Within LAK, an O vacancy in a stack of amorphous HfO2 between Ti3AlC(001) electrodes (3.6 Å from the electrode's outer plane at interface 2, in the amorphous HfO2, at a site bonded to 3 Hf, 7.2×10¹³ per cm²) (remark: one site in one model; far spins add noise; not checked against measurements) is found to have a formation energy at the electrode's Fermi level (against O2 molecules) of 6.88 eV, a scavenging energy to move this site's O into the electrode (negative if favourable) (between the electrode's inner atoms) of 2.82 eV, a scavenging energy to move this site's O into the electrode (negative if favourable) (in a vacancy of C that the electrode already has) of 1.42 eV and an energy to move this site's O to the nearer interface (negative if favourable) of 1.43 eV.
Within optB88-vdW//rev-vdW-DF2, the reaction AlHCl* → AlH* + Cl* on Al-terminated Al3Ti(110) (remark: the same calculation in rev-vdW-DF2 missed its lab check) is found to have an activation barrier from the adsorbed reactant of 0.30 eV.